First-principles data

* solid C7H20BNSi (SMILES [BH3-][N+]1([Si](C)(C)C)CCCC1), molecular solid, P21/c, 4 f.u. per primitive cell: rev-vdW-DF2 (remark: this method missed its lab check on differences between like compounds; probably too high, as the crystal has no thermal expansion or disorder) molar sublimation entropy Δ_subS_m(298 K, 1 bar) 210 J/(mol K)
* sublimation 1/2 Os2(C5H4Me)2(CO)4(s) → OsC8H7O2(g), molecular crystal, P21/c symmetry, primitive-cell Z = 2, hypothetical structure with the Ru analogue as template: rev-vdW-DF2 (remark: this method missed its lab check on differences between like compounds; probably too high, as the crystal has no thermal expansion or disorder) molar sublimation entropy Δ_subS_m(298 K, 1 bar) 231 J/(mol K)
* sublimation 1/2 Al2(NHtBu)2(NMe2)4(s) → AlC8H22N3(g), molecular solid, P21/c, 2 f.u. per primitive cell: rev-vdW-DF2 (remark: this method missed its lab check on differences between like compounds; probably too high, as the crystal has no thermal expansion or disorder) molar sublimation entropy Δ_subS_m(298 K, 1 bar) 246 J/(mol K)
* crystalline Os3(CO)10ClH, molecular solid, P-1, 2 f.u. per primitive cell: rev-vdW-DF2 (remark: this method missed its lab check on differences between like compounds; probably too high, as the crystal has no thermal expansion or disorder) molar sublimation entropy Δ_subS_m(298 K, 1 bar) 250 J/(mol K)